Calculated properties

* Cl-terminated Si₀.₅Ge₀.₅(100)-(2×1) with one Cl per dimer atom, etch step (*Si)SiCl3 + HCl(g) → *SiH + SiCl4(g) (HCl breaking the last Si-Si back bond; once the site has reacted with 2 HCl), at the Si that starts bonded to Cl at 2.04, Cl at 2.04, Cl at 2.04 and Si at 2.38 Å, whose 2.38 Å bond breaks, 1.22 nm² cell: r²SCAN+rVV10 (remark: includes the strain of a crowded layer; one random arrangement of the alloy) μ⊥(TS) − μ⊥(initial surface) per cell, positive toward the vacuum 0.04 e Å, Hirshfeld (stockholder) charge of the reacting chlorine atom in the activated complex -0.10 e, Hirshfeld (stockholder) charge of the reacting hydrogen atom in the activated complex -0.02 e
* H/Ge(100)-(2×1) with H-Ge-Ge-H dimers, etch step (*Ge)2(*GeH)Ge• + HF(g) → (*Ge)2(*GeH)GeF + H(g) (the dangling bond taking F from HF), 1.28 nm² cell: r²SCAN+rVV10 outward dipole difference per cell, μ_final − μ_initial, between the surfaces after and before the step, with any gaseous product desorbed -0.20 e Å